Calculated properties

r2SCAN meta-GGA predicts that Cd(Nb) in WC-type NbN (1 out of 18) has a density of states within about 0.4 eV of the Fermi level of 0.206 states/eV per atom.